Calculated properties

diffusion of the interstitial C along the coincidence interface of Si-terminated CoSi2(111) with Si-terminated 3C-SiC(111), 9:13 lattice match, 13.9° rotation, strains of 1.5% and 1.5% in SiC | r²SCAN (remark: this method missed its lab check; an idealized interface) | energy barrier to migration along [$\bar{1}$01] 3.10 eV | energy barrier to migration along [1$\bar{2}$1] 3.10 eV